Calculated properties

AlGeS (#166); r2SCAN+rVV10; mean Bader basin volume (Al) 7.0 Å³; mean Bader basin volume (Ge) 24.8 Å³; mean Bader basin volume (S) 34.6 Å³
Ce2Te7O17Cl2 (#13); r²SCAN; mean Bader basin volume (Ce) 15.3 Å³; mean Bader basin volume (Te) 19.2 Å³; mean Bader basin volume (Cl) 33.3 Å³; mean Bader basin volume (O) 15.2 Å³
Rb2CePmSe4 (#10); r2SCAN+rVV10; mean Bader basin volume (Rb) 28.7 Å³; mean Bader basin volume (Ce) 21.5 Å³; mean Bader basin volume (Pm) 19.7 Å³; mean Bader basin volume (Se) 40.0 Å³
La4As2S9 (Pbcn); r2SCAN+rVV10; mean Bader basin volume (La) 20.8 Å³; mean Bader basin volume (As) 19.1 Å³; mean Bader basin volume (S) 28.3 Å³